Within r2SCAN, AlRhY4 in F-43m is found to have a position of the reflectivity dip of 630 nm and a reflectance R(λ_dip) of 47 %.
GaCoLa3 in C2/m was studied in r2SCAN, where its net spin moment equals 0.00 μB/atom.
UCa2SrS6 in R3 was studied in r2SCAN+rVV10, where its volume equals 26.4 Å³/atom.
La2Pt3AgAs4 in P-4m2 was studied in r2SCAN, where its volume equals 20.2 Å³/atom.
Mn2Co4GaAl in P4/mmm was studied in r2SCAN, where its volume equals 11.4 Å³/atom.
Ir2Y5Ge in I4/mcm was studied in r2SCAN, where its Drude plasma energy ħΩ_p equals 2.39 eV, its rms Fermi velocity ⟨v_F²⟩^(1/2) equals 2.41 ×10⁵ m/s, its product of electrical resistivity ρ and carrier mean free path λ equals 22.8 ×10⁻¹⁶ Ω m², its minimum plasma frequency equals 2.36 eV, its maximum Drude plasma frequency equals 2.44 eV and its resistivity × MFP along the best axis equals 20.6 ×10⁻¹⁶ Ω m².
Within r2SCAN+rVV10, TaCoS4 in Pmn2_1 is found to have an average net Bader charge per Co atom of 0.70 e, an average net Bader charge per Ta atom of 2.12 e and an average net Bader charge per S atom of -0.70 e.
Within r2SCAN+U+rVV10, KCuAuBr6 in P1 is found to have a distance between the nearest copper and bromine atoms of 2.36 Å, a distance between the nearest gold and bromine atoms of 2.43 Å and a distance between the nearest potassium and bromine atoms of 3.17 Å.
Within HSE06, Rb2KCo2F7 in Imm2 is found to have a calculated E_g of 5.11 eV.
Within r2SCAN+rVV10, IrPtTe4 in P2/m is found to have a 46 component of the elastic stiffness tensor in Voigt notation of -9.9 GPa.
Within r2SCAN+rVV10, AgLa2Se in Cmcm is found to have a product of resistivity and electron mean free path along the least favourable axis of 76.2 ×10⁻¹⁶ Ω m².
Within r2SCAN with spin–orbit coupling, ZrFe4Pd in F-43m is found to have a spin magnetization of 1.36 T.